First-principles data

When dissolved Ca in Mo2C in Pbcn (rich limits set by the pure elements or spontaneous vacancies, ignoring other compounds) is calculated with optB86b-vdW on r2SCAN geometries (remark: the same calculation in r2SCAN missed its lab check), the equilibrium activation energy Q for diffusion via Mo vacancies in the Mo-rich limit, measured from its lowest-energy site is 5.21 eV and the equilibrium Ea for Mo-vacancy-assisted diffusion from the ground-state site, C-rich is 4.93 eV.

When the reaction MoO2Br2* → MoO2Br* + Br* on Mo(321) precovered with 10.8 H per nm² (1.11 nm² cell) is calculated with harmonic transition-state theory on RPBE//rev-vdW-DF2 (remark: the layer rearranges into a higher form than its reference, and a lower one may exist; may be too fast, as any rise to the separated fragments isn't counted), the log₁₀ of the reaction probability per gas-surface collision at 300 °C, without blocking by the layer is 0.0.

We ran r2SCAN on r2SCAN+rVV10 geometries on a C atom (in C3H7O; bonded to 3 H and C; one of 2 alike) of the adsorbed product of the step Ti(OiPr)4 → Ti(OiPr)3* + OiPr* on clean TiN(100) (coverage 0.86 per nm²) (remark: not fully relaxed in its magnetic state; the product may have lower forms; a charge-transfer final state, so the main line may lie higher) and found that its QTAIM charge of C in the presence of the core hole, including the hole's charge is -1.15 e and its increase in the adsorbate's Bader electron population with the core hole (an overestimate of the charge transfer) is 0.80.

When the reaction Pt(CH3)2(Cp)* → Pt(CH3)2* + (Cp)* on Pt(111) is calculated with harmonic transition-state theory on optB88-vdW//rev-vdW-DF2 (remark: the same calculation in rev-vdW-DF2 missed its lab check on barriers), the log₁₀(k_−1/s⁻¹), reverse step, per site with θ = 1 for each reacting adsorbate, T = 300 °C is 6.4.